{"formula": "bare monoclinic ZrO2(-111)", "case": "ordered monolayer of the alcohol C8H18O (R-OH → RO* + H*, R = octyl, H* on a surface anion), 2.25 molecules per nm², 1 per cell", "xc": "rev-vdW-DF2", "remark": "this kind of calculation missed its lab check", "ML thickness (top atom of uncoated substrate to top atom of film, leaving out H) [Å]": 4.3}
{"formula": "clean Rh(111) single-crystal surface", "case": "ordered monolayer of the thiol C2H6S (R-SH → RS* + ½ H2, R = ethyl), 5.36 molecules per nm², 1 per cell", "xc": "rev-vdW-DF2", "remark": "this kind of calculation missed its lab check", "ML thickness (top atom of uncoated substrate to top atom of film, leaving out H) [Å]": 4.6}
{"formula": "clean Pt(111) single-crystal surface", "case": "ordered monolayer of the phosphonic acid C11H23O3P (R-PO(OH)2 → RPO3H* + ½ H2, R = undec-10-enyl), 5 molecules per nm², 1 per cell", "xc": "rev-vdW-DF2", "remark": "this kind of calculation missed its lab check; includes a rearrangement of the surface", "ML thickness (top atom of uncoated substrate to top atom of film, leaving out H) [Å]": 15.2}
{"formula": "clean Ni(111) single-crystal surface", "case": "ordered monolayer of the alkyne C14H26 (R-C≡CH → RCC* + ½ H2, R = dodecyl), 4.81 molecules per nm², 1 per cell", "xc": "rev-vdW-DF2", "remark": "this kind of calculation missed its lab check", "ML thickness (top atom of uncoated substrate to top atom of film, leaving out H) [Å]": 14.4}
{"formula": "bare tetragonal SrTiO3(001), TiO2-ended", "case": "ordered monolayer of the sulfonic acid C8H18O3S (R-SO3H → RSO3* + H*, R = octyl, H* on a surface anion), 2.2 molecules per nm², 2 per cell", "xc": "rev-vdW-DF2", "remark": "this kind of calculation missed its lab check", "ML thickness (top atom of uncoated substrate to top atom of film, leaving out H) [Å]": 6.8}
{"formula": "clean rutile SnO₂ (110) surface", "case": "ordered monolayer of the carboxylic acid C7HF5O2 (R-COOH → RCOO* + H*, R = pentafluorophenyl, H* on a surface anion), 1.86 molecules per nm², 2 per cell", "xc": "rev-vdW-DF2", "remark": "this kind of calculation missed its lab check; sensitive to the slab's thickness", "ML thickness (top atom of uncoated substrate to top atom of film, leaving out H) [Å]": 5.5}
{"formula": "adsorbate-free β-phase Ga₂O₃(010)", "case": "ordered monolayer of the phosphonic acid C6H7O3P (R-PO(OH)2 → RPO3H* + H*, R = phenyl, H* on a surface anion), 1.46 molecules per nm², 1 per cell", "xc": "rev-vdW-DF2", "remark": "this kind of calculation missed its lab check; protons moved, so the layer isn't quite the equation's product", "ML thickness (top atom of uncoated substrate to top atom of film, leaving out H) [Å]": 3.8}
{"formula": "clean Ru(0001) single-crystal surface", "case": "ordered monolayer of the amine C18H39N (R-NH2 → RNH2*, R = octadecyl), 4.54 molecules per nm², 2 per cell", "xc": "rev-vdW-DF2", "remark": "this kind of calculation missed its lab check", "ML thickness (top atom of uncoated substrate to top atom of film, leaving out H) [Å]": 20.2}
{"formula": "uncoated TiC(100) substrate", "case": "ordered monolayer of the carboxylic acid C7H6O2 (R-COOH → RCOO* + ½ H2, R = phenyl), 3.06 molecules per nm², 2 per cell", "xc": "rev-vdW-DF2", "remark": "this kind of calculation missed its lab check", "ML thickness (top atom of uncoated substrate to top atom of film, leaving out H) [Å]": 6.9}
{"formula": "bare WC(0001), ending in W", "case": "ordered monolayer of the amine C4H11N (R-NH2 → RNH2*, R = butyl), 4.55 molecules per nm², 1 per cell", "xc": "rev-vdW-DF2", "remark": "this kind of calculation missed its lab check", "ML thickness (top atom of uncoated substrate to top atom of film, leaving out H) [Å]": 6.9}
{"formula": "clean Ti(0001) single-crystal surface", "case": "ordered monolayer of the carboxylic acid C9H18O2 (R-COOH → RCOO* + ½ H2, R = octyl), 4.49 molecules per nm², 1 per cell", "xc": "rev-vdW-DF2", "remark": "this kind of calculation missed its lab check; r2SCAN+rVV10's magnetism here may be an artefact; a carboxylate has bent over, and binds through its carbon too; without spin, though the layer may be magnetic", "ML thickness (top atom of uncoated substrate to top atom of film, leaving out H) [Å]": 9.8}
{"formula": "uncoated AlN(101̄0) substrate", "case": "ordered monolayer of the amine C6H7N (R-NH2 → RNH2*, R = phenyl), 3.24 molecules per nm², 1 per cell", "xc": "rev-vdW-DF2", "remark": "this kind of calculation missed its lab check; protons moved, so the layer isn't quite the equation's product", "ML thickness (top atom of uncoated substrate to top atom of film, leaving out H) [Å]": 4.2}
{"formula": "unpassivated (0001) face of hexagonal La₂O₃", "case": "ordered monolayer of the sulfonic acid C10H5F17O3S (R-SO3H → RSO3* + H*, R = 1H,1H,2H,2H-perfluorodecyl, H* on a surface anion), 2.49 molecules per nm², 1 per cell", "xc": "rev-vdW-DF2", "remark": "this kind of calculation missed its lab check; includes a rearrangement of the surface", "ML thickness (top atom of uncoated substrate to top atom of film, leaving out H) [Å]": 12.0}
{"formula": "clean Ir(111) single-crystal surface", "case": "ordered monolayer of the phosphonic acid C11H25O4P (R-PO(OH)2 → RPO3H* + ½ H2, R = 11-hydroxyundecyl), 4.49 molecules per nm², 2 per cell", "xc": "rev-vdW-DF2", "remark": "this kind of calculation missed its lab check", "ML thickness (top atom of uncoated substrate to top atom of film, leaving out H) [Å]": 15.4}
{"formula": "clean rutile TiO₂ (110) surface", "case": "ordered monolayer of the phosphonic acid C12H24F3O3P (R-PO(OH)2 → RPO3H* + H*, R = 12,12,12-trifluorododecyl, H* on a surface anion), 3.49 molecules per nm², 2 per cell", "xc": "rev-vdW-DF2", "remark": "this kind of calculation missed its lab check; sensitive to the slab's thickness; protons moved, so the layer isn't quite the equation's product", "ML thickness (top atom of uncoated substrate to top atom of film, leaving out H) [Å]": 13.0}
{"formula": "uncoated NiAl(110) substrate", "case": "ordered monolayer of the phosphonic acid C12H27O3P (R-PO(OH)2 → RPO3H* + ½ H2, R = dodecyl), 3.46 molecules per nm², 2 per cell", "xc": "rev-vdW-DF2", "remark": "this kind of calculation missed its lab check", "ML thickness (top atom of uncoated substrate to top atom of film, leaving out H) [Å]": 13.2}